First-principles data

Task: estimate the DFT (r2SCAN) result for interstitial H at the coincidence interface of NiAl(110) with N-terminated wurtzite AlN(000-1) (one solute atom per 0.93 nm², matched at 8:11 surface cells, rotated by 12.4°, AlN strained by 3.7% and -2.7%) (remark: not checked against measurements; an idealized interface, with no sites tried inside the AlN).
Answer: energy of the solute at its most stable segregation site minus that at an interstitial site in bulk NiAl -0.88 eV

Q: What does DFT (r2SCAN) give for F interstitial at the Σ7 (321)[-111] symmetric tilt grain boundary of CsCl-type NiAl (most stable interstitial site that displaces no host atom, one solute atom per 0.92 nm²) (remark: not checked against measurements)?
A: The segregation energy, E_seg, with the solute at an interstitial site in bulk NiAl as reference (negative for attraction) is -1.88 eV.